Computed values

formula & system & method & remark & result \\
\hline
a single Cu adatom on monolayer WS2 & - & r2SCAN+rVV10 in VASP & this method missed its lab check on barriers & E_a for hopping along the fast-diffusion direction 0.248 eV \\
a Si dangling bond (backed by three O) near the interface of SiO2 on Si(001) & 3.1 Å into the amorphous SiO2 from interface 1, total charge 0, reaction: Si-Cl + H2O → Si-OH + HCl & RPBE & one path at one site in one model; the top is that of the reactants' approach, before the bond breaks; the products have a lower arrangement; not checked against measurements & E_a,rev 0.93 eV \\
In-Ga-Zn oxide (amorphous, 1:3:2 metal atomic ratio) & Ga atom (with a share of the trapped electrons; neighbours O at 1.88, 1.88 and 1.90 Å; nearest metal Zn at 2.49 Å; 1.61 Å from the defect) at an O vacancy with one H 3.6 Å away (charge -1; as H on metal; the missing O was bonded to 1 Ga and 3 Zn; the metals nearest to the vacant site are Zn at 1.2 Å, Ga at 1.6 Å, Zn at 2.4 Å, Ga at 3.0 Å and Ga at 3.5 Å) & LAK ΔSCF on r2SCAN geometries & not checked against measurements; a learned potential made the glass; metals trap two of the electrons, and in HSE06 such forms are almost never as stable as charge +1; without the cell's charged background, about 0.2 eV higher per unit of positive charge & ΔBE(Ga 2p) relative to the Ga mean in the defect-free film -0.71 eV \\
a-Al₂O₃ on a-InGaZnO₄ & added Cl atom (bonded to 3 Al at 2.26 to 2.44 Å; 5.2 Å into the amorphous Al2O3 from the interface) at an O vacancy with added Cl (charge +1; 5.2 Å into the amorphous Al2O3 from the interface) in a stack & PBEsol ΔSCF on HSE06 geometries & atoms' shifts narrowly missed their lab check; one small model of the interface & core-level Cl 2p3/2 binding energy (on a scale that puts the mean O 1s line of the amorphous Al2O3 at 531 eV, calibrated to one measured line of each element) 200.32 eV \\